underdense amorphous InGaZnO4 of density 5.53 g/cm³, O atom (bonded to 1 In and 2 Ga; 3.89 Å from the defect) at an O vacancy holding one H (charge +1; as H on metal; the missing O was bonded to 3 In and 1 Zn; nearest metals In at 1.8 Å, In at 2.5 Å, In at 2.8 Å, In at 2.9 Å and Zn at 3.0 Å) / r²SCAN (remark: not checked against measurements; a learned potential made the glass; without the cell's charged background, about 0.2 eV higher per unit of positive charge; with the core hole its sign may differ) / initial-state O 1s core-level shift (CLS) from the mean O binding energy in the defect-free film 0.72 eV / initial-state oxygen 1s core-electron binding energy minus that of the same atom without the defect -0.03 eV